According to r²SCAN+D4, tetragonal Cu2ClI in P4mm, No. 99 has a harmonic mean of the directional hole effective masses of 0.870 m₀.
According to PBEsol, trigonal InBSbAs in P3m1, No. 156 has a mass density of 6.323 g/cm³, a mean nearest-neighbour (NN) spacing of 2.286 Å, a cell length a of 3.297 Å, a lattice constant c of 8.991 Å and an avg. 1NN shell distance (Sb site) of 2.299 Å.
At the PBEsol level, monoclinic Au4InSn in C2, No. 5 shows a DOS near E_F (about ±0.2 eV) of 0.311 states/eV per atom.
According to GW (G0W0@PBE), rhombohedral LiAgTa2O6 in R3, No. 146 has a calculated band gap of 3.76 eV.